According to DD-RSH-CAM, P on Mg's site in Mg3CdTe4 [P-43m] (an ordered alloy) has a r_min(P–Cd), charge state q = -3 of 2.47 Å and an off-center distance of the P dopant, charge state -3 of 2.86 Å.